With HSE06, we obtain for CuInGe2P4 in I-42m, no. 121 a calculated minimum vertical gap between the valence and conduction bands of 0.53 eV.
Calculations on Mo3Rh in Pm-3n, no. 223 with PBE yield a magnetic moment per atom of 0.0 Bohr magnetons per atom.
Calculations on CsCd4As2I3 in P42/mmc, no. 131 with r²SCAN+rVV10 yield a mh* along the heaviest direction of 44.97 m₀, a VB1–VB2 splitting at the VBM of 0.00 eV, a minimum energy separation to the next conduction band for states near the CBM of 0.12 eV, a smallest separation ΔE_min to the next band for near-edge hole states of 0.00 eV, a splitting between the spin-up and spin-down conduction band minima of 0.00 eV and an energy separation between the VBM and the opposite-spin valence band edge of 0.00 eV.
Calculations on Re2OsSi2 in I4/mmm, no. 139 with PBEsol yield a formation energy per atom of -0.3 eV atom⁻¹.
Calculations on thortveitite-type scandium pyrogermanate with HSE06 yield a magnetic moment per atom of 0.0 Bohr magnetons per atom.
Calculations on Li2SiO3 in Cmc21 with r²SCAN yield a low-frequency dielectric constant of 6. As measured, it has a static permittivity of 6.7 (1 kHz to 10 MHz).
Calculations on LiAc2O2(PO4) in P2/c, no. 13 with HSE06 yield a calculated bandgap energy of 5.9 eV.
With HSE06, we obtain for cubic cesium strontium chloride in Pm-3m, no. 221 a calculated bandgap energy of 6.4 eV.